Calculated properties

[PBEsol] MgZnO2 (C2/m, No. 12), +1% uniaxial deformation along [010]: ε_s = 17.3